Calculated properties

Hf1 Rh2 Y2(100) surface (P4/mbm), film thickness 13.9 Å
functional: vdW-DF-cx
DOS within ~0.2 eV of E_F: 1.000 states/eV per atom

In1 Ru4 Sc5 (P4/mmm)
functional: mBEEF
DOS within ~0.2 eV of E_F: 0.524 states/eV per atom

Nb2 O6 Ta1(001) surface (P4₂/mnm), film thickness 13.1 Å
functional: r2SCAN+D3(BJ)
DOS within ~0.2 eV of E_F: 0.365 states/eV per atom

S4 Sn1 Ta1 (C2/m), 2D form, 1-layer slab
functional: HSE06+D3(BJ)
DOS within ~0.2 eV of E_F: 0.340 states/eV per atom

B1 Te1 Zr2 (P6₃/mmc)
functional: r2SCAN
DOS within ~0.2 eV of E_F: 0.482 states/eV per atom
G_Hill: 86.65 GPa
Young's modulus (Voigt–Reuss–Hill average): 210.3 GPa
elastic stiffness c11: 214.8 GPa
elastic stiffness c12: 65.69 GPa
elastic stiffness c13: 75.36 GPa

Cr1 Ti2 Zn1 (P4/mmm)
functional: r2SCAN+rVV10
DOS within ~0.2 eV of E_F: 0.913 states/eV per atom
Fermi velocity averaged over the Fermi surface: 2.856 10⁵ m/s

Au2Ag8Zn, (001) film, about 12 Å thick (on the ordered crystal's own axes), with Mg for the outermost Ag
functional: PBEsol
DOS within ~0.2 eV of E_F: 0.315 states/eV per atom

9R Cu(101̄1) surface, film thickness 10.8 Å
functional: HSEsol
DOS within ~0.2 eV of E_F: 0.230 states/eV per atom

BaCo2Ga5 (Immm), (100) surface, 4.0 Å film
functional: r2SCAN
DOS within ~0.2 eV of E_F: 0.603 states/eV per atom

Cd2 Sr1, (110) slab, slab thickness of about 11 Å
functional: PBEsol
DOS within ~0.2 eV of E_F: 0.747 states/eV per atom

S4 V3 (C2/m)
functional: r2SCAN
remark: not the ground state
DOS within ~0.2 eV of E_F: 0.285 states/eV per atom
spin polarization ratio near the Fermi energy: 21.10 %
maximum local spin moment: 1.816 μ_B

ordered Sn₀.₅Ge₀.₅ (Pmma)
functional: HSE06
DOS within ~0.2 eV of E_F: 0.034 states/eV per atom

Mg1 P1 Sn1(100) surface (P4/nmm), film thickness 13.1 Å
functional: r2SCAN
remark: doubtful
DOS within ~0.2 eV of E_F: 0.267 states/eV per atom

Fe3 Mn3 Ni4(110) surface (P4/mmm), film thickness 3.5 Å
functional: HISS
DOS within ~0.2 eV of E_F: 0.196 states/eV per atom
spin polarization ratio near the Fermi energy: 26.62 %
maximum local spin moment: 4.229 μ_B

MnPd4 (I4/m)
functional: r2SCAN+SOC
remark: not the ground state
DOS within ~0.2 eV of E_F: 0.777 states/eV per atom
maximum local spin moment: 4.207 μ_B
largest orbital moment magnitude on any atom: 0.022 μ_B

MgAgSn (F-43m), (110) surface, 9.1 Å film
functional: MS-B86bl
DOS within ~0.2 eV of E_F: 0.574 states/eV per atom

Fe1 Ni1(110) surface (I4₁/amd), film thickness 9.9 Å
functional: BEEF-vdW
DOS within ~0.2 eV of E_F: 1.119 states/eV per atom
spin polarization ratio near the Fermi energy: -69.42 %
maximum local spin moment: 2.984 μ_B

Bi1 In2 Te1(001) surface (Cmcm), film thickness 15.3 Å
functional: r2SCAN
DOS within ~0.2 eV of E_F: 0.236 states/eV per atom

Al3 Nb2 Ni1(101̄0) surface (P6₃/mmc), film thickness 4.4 Å
functional: r2SCAN
DOS within ~0.2 eV of E_F: 0.763 states/eV per atom

orthorhombic MnCoGe(010) surface, film thickness 3.7 Å
functional: r2SCAN
DOS within ~0.2 eV of E_F: 0.446 states/eV per atom
spin polarization ratio near the Fermi energy: -21.38 %
maximum local spin moment: 3.827 μ_B

La2Pd6B (R-3m)
functional: optPBE-vdW
DOS within ~0.2 eV of E_F: 0.306 states/eV per atom

Mn2 P2 Zr1(100) surface (I4/mmm), film thickness 3.8 Å
functional: PBEsol+SOC
DOS within ~0.2 eV of E_F: 0.856 states/eV per atom
maximum local spin moment: 0.657 μ_B
largest orbital moment magnitude on any atom: 0.001 μ_B

Ge1 Ni3(100) surface (I4/mmm), film thickness 7.2 Å
functional: PBEsol
DOS within ~0.2 eV of E_F: 1.131 states/eV per atom

Cr3N2 (R-3c), (0001) surface, 7.1 Å film
functional: vdW-DF-C09
DOS within ~0.2 eV of E_F: 0.939 states/eV per atom